Crystal  Space group  Case  Method  Density of states within about 0.2 eV of the Fermi level [states/eV per atom]
ScHfNi  Pnma  (001)-oriented surface, 11.4 Å film  r²SCAN+rVV10  0.811